Calculated properties

We ran r²SCAN on Ti5Ge2C3 (R-3m) (spin-orbit: if heavy) and found that its lowest principal value of ρ_e-ph at room temperature from r2SCAN with any correction for spin-orbit interaction is 13.39 μΩ-cm, its r2SCAN electrical resistivity anisotropy ratio (max/min, including any SOC correction) is 3.71, its r2SCAN Ziman electron-phonon resistivity at 77 K, SOC-corrected where applicable is 2.33 μΩ-cm, its temperature coefficient of the phonon-limited resistivity at room temperature (r2SCAN, with any spin-orbit correction) is 0.403 % per K, its r2SCAN Drude scattering time τ of electrons at room temperature, including any SOC correction is 17.3 fs and its r²SCAN intraband plasma frequency with spin-orbit coupling correction, if any is 4.00 eV. We ran r²SCAN on Rh2CaGe2 (I4/mmm) and found that its lowest principal value of ρ_e-ph at room temperature from r2SCAN with any correction for spin-orbit interaction is 8.97 μΩ-cm. When η-Zn2Ti4N is calculated with r²SCAN, the lowest principal value of ρ_e-ph at room temperature from r2SCAN with any correction for spin-orbit interaction is 165.53 μΩ-cm. We ran r²SCAN on γ-TiH (P42/mmc) and found that its lowest principal value of ρ_e-ph at room temperature from r2SCAN with any correction for spin-orbit interaction is 16.59 μΩ-cm. We ran r²SCAN on Al2Y5O2 (Imma) and found that its lowest principal value of ρ_e-ph at room temperature from r2SCAN with any correction for spin-orbit interaction is 86.27 μΩ-cm. When Cu2Sr3Si3 (Cmcm) is calculated with r²SCAN, the lowest principal value of ρ_e-ph at room temperature from r2SCAN with any correction for spin-orbit interaction is 35.43 μΩ-cm and the phonon-limited resistivity–density product at room temperature is 321.2 μΩ cm g/cm³. When VTi3C4 (Cmmm) is calculated with r²SCAN, the lowest principal value of ρ_e-ph at room temperature from r2SCAN with any correction for spin-orbit interaction is 21.63 μΩ-cm. When Sc3SiSe2 (C2/c) is calculated with r²SCAN, the lowest principal value of ρ_e-ph at room temperature from r2SCAN with any correction for spin-orbit interaction is 18.65 μΩ-cm.